We ran PBE on the (11-20) surface of indium aluminum phosphide (In<sub>3</sub>Al<sub>2</sub>P<sub>5</sub>) (R3m) (6.1 Å film) (remark: doubtful: it includes the strain energy of another functional's geometry) and found that its E<sub>surf</sub> is 0.71 J m⁻².
When the (110) surface of cubic BAs (F-43m) (10.2 Å film) is calculated with PET-MAD-S 1.6 (machine-learned potential), the E<sub>surf</sub> is 1.61 J m⁻².
When the (100) surface of MgZn4O5 (I-4) (10.8 Å film) is calculated with r2SCAN (remark: doubtful: it includes the strain energy of another functional's geometry), the E<sub>surf</sub> is 1.89 J m⁻².
We ran PBE on the (010) surface of InGa2N3 (Cm) (5.0 Å film) and found that its E<sub>surf</sub> is 1.50 J m⁻².
We ran PBE on the (001) surface of δ-hafnium nitride (6.8 Å film) and found that its E<sub>surf</sub> is 1.45 J m⁻².
We ran SevenNet-0+D3(BJ) (machine-learned potential) on the (001) surface of ZrOS (P213) (5.7 Å film) and found that its E<sub>surf</sub> is 1.57 J m⁻².
We ran LDA on the (010) surface of scandium indium nitride (ScInN<sub>2</sub>) (C2/m) (4.8 Å film) and found that its E<sub>surf</sub> is 2.58 J m⁻².
We ran MEAM (force field) on the (100) surface of CoFe (Cmmm) (8.4 Å film) and found that its E<sub>surf</sub> is 2.45 J m⁻².
We ran MACE-MPA-0 (machine-learned potential) on the (100) surface of Sc-Ni-Sn compound Sc<sub>2</sub>Ni<sub>2</sub>Sn (P4/mbm) (7.1 Å film) and found that its E<sub>surf</sub> is 1.30 J m⁻².
When the (110) surface of Rh-Cu-Al compound RhCuAl<sub>2</sub> (P4/mmm) (8.4 Å film) is calculated with PBEsol, the E<sub>surf</sub> is 1.57 J m⁻².
We ran LAK on the (110) surface of chalcopyrite BeSiAs2 (I-42d) (3.8 Å film) (remark: doubtful: it includes the strain energy of another functional's geometry) and found that its E<sub>surf</sub> is 0.79 J m⁻².
When the (001) surface of molybdenum cobalt boride (MoCo<sub>2</sub>B<sub>4</sub>) (Immm) (12.4 Å film) is calculated with r2SCAN (remark: doubtful: it includes the strain energy of another functional's geometry), the E<sub>surf</sub> is 2.54 J m⁻².
When the (010) surface of In<sub>2</sub>AlPAs<sub>2</sub> (Cm) (4.2 Å film) is calculated with PBE, the E<sub>surf</sub> is 0.46 J m⁻².
When the (110) surface of titanium niobium germanide (TiNbGe<sub>4</sub>) (F222) (4.4 Å film) is calculated with PBE, the E<sub>surf</sub> is 1.57 J m⁻².
When the (100) surface of zirconium titanium silicide (ZrTiSi<sub>2</sub>) (Pmn2<sub>1</sub>) (5.6 Å film) is calculated with PET-OMat-S (machine-learned potential), the E<sub>surf</sub> is 1.79 J m⁻².
We ran r2SCAN on the (110) surface of Ti<sub>2</sub>HfCN<sub>2</sub> (I4/mmm) (6.6 Å film) and found that its E<sub>surf</sub> is 1.39 J m⁻².
We ran r2SCAN on the (11-20) surface of CdScInO4 (R3m) (3.5 Å film) and found that its E<sub>surf</sub> is 0.97 J m⁻².
We ran LDA on the (100) surface of iridium nickel silicide (IrNiSi<sub>2</sub>) (Pmn2<sub>1</sub>) (7.0 Å film) (remark: doubtful: it includes the strain energy of another functional's geometry) and found that its E<sub>surf</sub> is 2.33 J m⁻².
When the (100) surface of lead(IV) sulfide (I4/mcm) (9.1 Å film) is calculated with PBE (remark: doubtful: it includes the strain energy of another functional's geometry), the E<sub>surf</sub> is 0.36 J m⁻².
When the (001) surface of orthorhombic Ti<sub>3</sub>Sn (7.1 Å film) is calculated with PBE, the E<sub>surf</sub> is 1.63 J m⁻².
We ran PBEsol on the (11-20) surface of aluminum nitride (9.4 Å film) (remark: doubtful: it includes the strain energy of another functional's geometry) and found that its E<sub>surf</sub> is 2.38 J m⁻².
When the (001) surface of TiGeSi (P2/c) (12.1 Å film) is calculated with PBE, the E<sub>surf</sub> is 1.61 J m⁻².
When the (100) surface of Sr2HfTiO6 (I4/m) (5.6 Å film) is calculated with MACE-MPA-0 (machine-learned potential), the E<sub>surf</sub> is 0.87 J m⁻².
When the (001) surface of tantalum niobium carbide (TaNb<sub>2</sub>C<sub>3</sub>) (Immm) (4.8 Å film) is calculated with PBE, the E<sub>surf</sub> is 3.10 J m⁻².